Computed values

At the DFT-PBE level, monoclinic MnFeCo2Ni4 (space group C2/m, No. 12) (-1.2% uniaxial strain along [001]) shows a DOS near EF (about ±0.2 eV) of 1.009 states/eV per atom, an electron spin polarization in an energy window around EF of -11.29 % and a largest atomic spin magnetic moment of 2.796 μB.